Simulation summary

[PBE] tetragonal SrTiO3 (I4/mcm): formation energy per atom = -3.15 eV atom⁻¹; vs experiment: SrTiO3 (Pm-3m): formation enthalpy -398.9 kcal/mol
[PBE] NbP (I41md) (remark: doubtful: it includes the strain energy of another functional's geometry): formation energy per atom = -1.04 eV atom⁻¹
[PBE] cinnabar-type HgTe: formation energy per atom = -0.14 eV atom⁻¹; vs experiment: HgTe (F-43m): formation enthalpy -33.89 kJ/mol
[PBE] wolframite-type WMgO4 (P2/c): formation energy per atom = -2.44 eV atom⁻¹; vs experiment: formation enthalpy -1516 kJ/mol (298 K)
[MACE-MPA-0+D3(BJ) (machine-learned potential)] ordered Sn0.25Si0.75O2 (Immm): formation energy per atom = -2.54 eV atom⁻¹
[PBE] L12 ZrIr3 (Pm-3m): formation energy per atom = -0.72 eV atom⁻¹
[SevenNet-l3i5 (machine-learned potential)] TiVSe2Te2 (Pm), sheet, 1 layer (remark: doubtful: it includes the strain energy of another functional's geometry): formation energy per atom = -0.70 eV atom⁻¹
[PBE] Hf2ZrS6 (C2/m) (remark: doubtful: it includes the strain energy of another functional's geometry): formation energy per atom = -1.58 eV atom⁻¹
[PBEsol] ordered Hf0.5Zr0.5As2 (Pmn21): formation energy per atom = -0.87 eV atom⁻¹
[PET-OMat-S (machine-learned potential)] SnGeSi (C2/m): formation energy per atom = 0.08 eV atom⁻¹
[PBE+D3(BJ)] WMoTe4 (Pmn21), sheet, 1 layer: formation energy per atom = -0.03 eV atom⁻¹
[PBEsol] ordered Cd0.5Mg0.375Zn0.125Se0.375Te0.625 (Pm): formation energy per atom = -0.62 eV atom⁻¹
[PBEsol+D3(BJ)] SnRbCsI6 (F-43m): formation energy per atom = -1.60 eV atom⁻¹
[r²SCAN] ordered Al0.5Ga0.5Sb0.25As0.75 (Cmm2): formation energy per atom = -0.43 eV atom⁻¹
[PBEsol] Li2HfF6 (P-31m): formation energy per atom = -3.49 eV atom⁻¹
[MACE-MPA-0 (machine-learned potential)] BaSrZrSnO6 (F-43m): formation energy per atom = -2.87 eV atom⁻¹
[SevenNet-0 (machine-learned potential)] AlGaYN3 (P21): formation energy per atom = -1.14 eV atom⁻¹
[r²SCAN] alpha-quartz SiO2 (P3221) (remark: doubtful: it includes the strain energy of another functional's geometry): formation energy per atom = -3.06 eV atom⁻¹; vs experiment: formation enthalpy -910.7 kJ/mol (alpha quartz, single crystal, 298.15 K)
[r²SCAN] ordered Cd0.5Zn0.125Hg0.375Se (Cm) (remark: doubtful: it includes the strain energy of another functional's geometry): formation energy per atom = -0.57 eV atom⁻¹
[rev-vdW-DF2] ordered Sn0.5Si4.5C (Cm) (remark: doubtful: it includes the strain energy of another functional's geometry): formation energy per atom = 0.38 eV atom⁻¹
[PBE] HfTa2C3 (P-3m1): formation energy per atom = -0.80 eV atom⁻¹
[RPBE] ordered Si1.5Sn0.5C (Cm) (remark: doubtful: it includes the strain energy of another functional's geometry): formation energy per atom = 0.56 eV atom⁻¹
[LAK] Pd2Pt2GeSi3 (Pm) (remark: doubtful: it includes the strain energy of another functional's geometry): formation energy per atom = -0.42 eV atom⁻¹
[LDA] ReMoS4 (Cm): formation energy per atom = -0.84 eV atom⁻¹
[PBE] CuCo (P-6m2): formation energy per atom = 0.15 eV atom⁻¹
[PET-MAD-S 1.6 (machine-learned potential)] ordered Ga0.5Al0.5As0.75P0.25 (Fmm2): formation energy per atom = -0.55 eV atom⁻¹
[MACE-MPA-0 (machine-learned potential)] AlIn3N4 (Pm-3m): formation energy per atom = 0.04 eV atom⁻¹
[PBEsol] ordered In0.375Ga0.125Al0.5P0.75As0.25 (Pm): formation energy per atom = -0.36 eV atom⁻¹
[r²SCAN] ordered Na0.5Li0.5Cl (P4/mmm) (remark: doubtful: it includes the strain energy of another functional's geometry): formation energy per atom = -2.05 eV atom⁻¹
[PET-OMat-S (machine-learned potential)] ordered Si0.5Ge0.5 (Cm): formation energy per atom = 0.02 eV atom⁻¹
[PBEsol] NiLaBP (P4/nmm): formation energy per atom = -0.75 eV atom⁻¹
[AM05] TiGeN2O (Cc) (remark: doubtful: it includes the strain energy of another functional's geometry): formation energy per atom = -1.30 eV atom⁻¹